Computed values

At the DFT-r2SCAN level, the neutral V_Si defect in hexagonal tungsten silicide in P6222, #180 (27-site supercell, μ_W at the W-rich limit) (remark: doubtful: it includes the strain energy of another functional's geometry) shows a formation energy of 0.7 eV. At the DFT-PBE level, the neutral V_Te defect in wurtzite zinc telluride in P63mc, #186 (36-site supercell, μ_Te at the Te-rich limit) (remark: doubtful: it includes the strain energy of another functional's geometry) shows a formation energy of 2.7 eV. At the DFT-r2SCAN level, the neutral V_Ru defect in Mg1 Ru1 Sn4 in I4/mcm, #140 (24-site supercell, all Δμ = 0 relative to the elemental phases) shows a formation energy of 2.5 eV. According to DFT-PBEsol, the neutral V_N defect (site 2 of 4) in Ge2 N4 Si1 in Cc, #9 (28-site supercell, all Δμ = 0 relative to the elemental phases) has a formation energy of 3.3 eV. According to MACE-MPA-0 (machine-learned potential), the neutral V_Se defect (next to 3 Mo) in ordered W0.5Mo0.5Se2 in P-6m2, #187 (24-site supercell, all Δμ = 0 relative to the elemental phases) (remark: doubtful: it includes the strain energy of another functional's geometry) has a formation energy of 2.4 eV. According to DFT-PBE, the neutral O_i defect in fcc iridium in Fm-3m, #225 (27-site supercell, all Δμ = 0 relative to the elemental phases) (remark: doubtful: it includes the strain energy of another functional's geometry) has a formation energy of 3.8 eV. According to SevenNet-l3i5+D3(BJ) (machine-learned potential), the neutral V_Sb defect (site 1 of 3) in Bi1 Sb3 Se2 Te4 in Cm, #8 (30-site supercell, all Δμ = 0 relative to the elemental phases) has a formation energy of 1.1 eV. According to r2SCAN+rVV10, the neutral V_Si defect in C6 Hf1 Si3 Ti2 in P31m, #157 (36-site supercell, all Δμ = 0 relative to the elemental phases) (remark: doubtful: it includes the strain energy of another functional's geometry) has a formation energy of 7.4 eV. At the RPBE+D3 level, the neutral Ge_C defect (site 1 of 2) in C5 Ge1 Si6 in P31m, #157 (36-site supercell, all Δμ = 0 relative to the elemental phases) (remark: doubtful: it includes the strain energy of another functional's geometry) shows a formation energy of 3.6 eV. According to DFT-PBE, the neutral V_O defect (next to 3 Ga and 1 Sc) in Ga2 O8 Sc2 Si1 in C2/m, #12 (39-site supercell, all Δμ = 0 relative to the elemental phases) (remark: doubtful: it includes the strain energy of another functional's geometry) has a formation energy of 4.5 eV. According to vdW-DF-cx, the neutral Ge_i defect in ordered GeS0.5Te0.5 in Pm, #6 (32-site supercell, all Δμ = 0 relative to the elemental phases) (remark: doubtful: it includes the strain energy of another functional's geometry) has a formation energy of 1.2 eV. According to DFT-PBEsol, the neutral V_In defect (site 2 of 5) in Al1 In5 N6 in P3m1, #156 (36-site supercell, all Δμ = 0 relative to the elemental phases) (remark: doubtful) has a formation energy of 6.6 eV. According to SevenNet-0 (machine-learned potential), a neutral P-on-As antisite in Nb2AsP in Imm2 (under +2% of biaxial strain in the (001) plane ({001} on the underlying tetragonal axes), 36-atom cell, from the pure elements) has a formation energy of -0.6 eV. According to DFT (LDA), the neutral V_Y defect in NaCl-type yttrium monoarsenide (32-site supercell, μ_Y at the Y-rich limit) (remark: doubtful: it includes the strain energy of another functional's geometry) has a formation energy of 6.6 eV. At the r2SCAN+D3(BJ) level, the neutral Li_i defect in Ge2 Li1 N3 in Cmc21, #36 (36-site supercell, all Δμ = 0 relative to the elemental phases) (remark: doubtful: it includes the strain energy of another functional's geometry) shows a formation energy of 2.2 eV. According to MACE-MPA-0 (machine-learned potential), the neutral V_Cu defect in hcp copper (36-site supercell, all Δμ = 0 relative to the elemental phases) has a formation energy of 1.1 eV. Experimentally, Cu (Fm-3m) has a vacancy formation energy of 1.28 eV (monovacancy).